Computed values

Within PBEsol+DMFT, Co4Al3 (I4/mmm) is found to have a largest local d moment surviving at long times in the paramagnet of 0.666 Bohr magnetons, a max. instantaneous d moment of 1.497 Bohr magnetons and a quasiparticle mass enhancement of 2.351. Within r2SCAN, Ti6C2O (P42/mnm) is found to have a mean atomic volume of 12.8 Å3/atom.